First-principles data

Calculations on the (001) face of Ta3Nb2C5 in #71 (15.7 Å thin film) with r2SCAN yield an electron work function of 4.02 eV.
Calculations on a Bi_Te center in Li8N2Te in #109 (site fraction 1/4) with optPBE-vdW yield an energy of substitution of 2.21 eV.
With LDA, we obtain for a neutral Li interstitial in PbGe2Br6 in R-3m (36-atom cell, from the pure elements) (remark: doubtful: it includes the strain energy of another functional's geometry) a formation energy of -0.74 eV.
Calculations on Cd substituting for Zn in Cu2ZnI4 in P-42m (1 in 4) with HSE06 yield a lattice parameter along the a axis of 6.155 Å, a unit-cell edge length c of 6.039 Å, an average distance from the dopant site to its 4 nearest neighbors of 2.812 Å and a relative change in mean atomic volume of 1.600 %.
Calculations on the (11-20) face of YCu2As2 in #164 (4.0 Å thin film) with HSE06 yield a calculated E_gap of 0.00 eV.
With MVS, we obtain for a Va_Cu (q = 0) center (4-fold site) in La2Cu3Ga4Al in #115 (simulation box of 30 atoms) an average DOS within approximately ±0.4 eV of the Fermi level of 0.434 states/eV per atom.
With PET-OMat-S (machine-learned potential), we obtain for a Pb_Ta center in Ta4N5 in #87 (site fraction 1/16) an energy of substitution of 6.77 eV.
Calculations on an Al_Ga center (12-fold site) in UPtGa5 in #123 (doped with 20% aluminum) with PBEsol (remark: not the ground state) yield an average DOS within approximately ±0.4 eV of the Fermi level of 0.980 states/eV per atom, a spin polarization around the Fermi energy of 32.98 %, a M_tot per cell of 0.715 μ_B and a largest atomic spin magnetic moment of 0.678 μ_B.
Calculations on a Va_Bi (q = 0) center in Zr6GaBi2 in #189 (simulation box of 27 atoms) with r2SCAN+SOC yield an average DOS within approximately ±0.4 eV of the Fermi level of 0.628 states/eV per atom.
With SevenNet-0 (machine-learned potential), we obtain for SrIn2I4 in #12 (remark: without LO-TO splitting) a highest phonon wavenumber at q = 0 (without LO–TO splitting) of 116 cm-1.
With HSE06, we obtain for Sr3Zn2Al7 in #12 an average DOS within approximately ±0.4 eV of the Fermi level of 0.303 states/eV per atom.
With HISS, we obtain for a Pd_Pt center in SrPt2Cd4 in #136 (site fraction 1/8) an average DOS within approximately ±0.4 eV of the Fermi level of 0.299 states/eV per atom.
Calculations on the (100) face of Mg4Y3Cu2 in #12 (7.7 Å thin film) with PBEsol yield a surface energy σ of 0.97 J m-2.
Calculations on normal spinel magnesium orthostannate in #227 with MACE-MPA-0 (machine-learned potential) yield an E_f of -2.38 eV atom⁻¹.
Calculations on a Va_Si (q = 0) center (site 4 of 5) in Nb5Mo5Si6 in #1 (simulation box of 32 atoms) with PBEsol yield an average DOS within approximately ±0.4 eV of the Fermi level of 0.616 states/eV per atom.
With HSE06, we obtain for Se substituting for S in YAsS in Pnma (1 in 16) a calculated largest Eg near the Fermi energy of 0.316 eV and a calculated E_LUMO − E_HOMO of 0.316 eV.